DFT results

When the C11b AlCr2 (1 1 0) surface (I4/mmm, tetragonal) (10.3 Å thick film) is calculated with SevenNet-l3i5 (machine-learned potential), the surface energy is 2.83 J/m2.
We ran DFT-PBEsol on the rhombohedral HfSiC2 (11-20) surface (R3m, rhombohedral) (8.3 Å thick film) and found that its E_vac − E_CBM is 3.06 eV.
When monoclinic TaYO4 (P21, monoclinic) is calculated with r2SCAN+rVV10, the effective mass of electrons is 1.36 m_0.
We ran DFT (LDA) on rhombohedral ordered Ga0.8Al0.2P (R3m, rhombohedral) and found that its effective mass of electrons is 0.38 m_0.
We ran PET-OMat-S (machine-learned potential) on orthorhombic VNb2Si6 (C222, orthorhombic) and found that its volume per atom is 14.2 Å^3/atom.
When a neutral Ga interstitial (Ga_i) in tetragonal BiGa2Se4 (P4/nnc, tetragonal) (relative to the pure elements, supercell of 28 atoms) is calculated with DFT-PBEsol, the ΔE_f is 0.83 eV.
When MgHf2O5 (Cmcm) is calculated with SevenNet-0 (machine-learned potential), the volume per atom is 13.5 Å^3/atom.
When Sr2CuO4 (I4/mmm) is calculated with DFT-PBE, the a is 3.902 Å and the c is 12.33 Å. Experimentally, it has a = 3.795, c = 12.507 Å (oxygen content 4-δ).
When tetragonal NiIrLaAs2 (P4/nmm, tetragonal) is calculated with DFT-r2SCAN, the computed energy band gap is 0.00 eV.
When a neutral C vacancy defect (Vac_C) in tetragonal LaB5C (P4mm, tetragonal) (periodic cell with 56 atoms) is calculated with DFT-PBE, the electronic density of states near the Fermi level (within about 0.4 eV) is 0.195 states/eV per atom.
When trigonal Sn2ReMoS8 (P3m1, trigonal) is calculated with PBE+D3(BJ), the a is 3.392 Å and the c is 23.59 Å.
We ran DFT-PBEsol on a Sb substitutional on Mg (Sb_Mg) (next to 2 P and 2 Se) in tetragonal Mg4P2Se (P4/mmm, tetragonal) (on 1 of 16 sublattice sites) and found that its electronic density of states near the Fermi level (within about 0.4 eV) is 0.335 states/eV per atom.
We ran DFT-PBEsol on neutral Sn on the S site (Sn_S) in rhombohedral SnPbSSe (R3m, rhombohedral) (relative to the pure elements, supercell of 28 atoms) and found that its ΔE_f is 2.19 eV.
When the orthorhombic InSb (0 1 0) surface (Pmmn, orthorhombic) (9.1 Å thick film) is calculated with r2SCAN+D3(BJ), the computed energy band gap is 0.00 eV. Experiment gives bulk InSb (sphalerite, F-43m) a band gap of 0.18 eV (at Γ).
We ran DFT-r2SCAN on monoclinic PbSn2SiGe4 (Pm, monoclinic) and found that its heat of formation is 0.15 eV per atom.
When the rhombohedral PbBaH6 (11-20) surface (R-3m, rhombohedral) (3.6 Å thick film) is calculated with PBE+D3(BJ), the E_vac − E_CBM is 3.50 eV.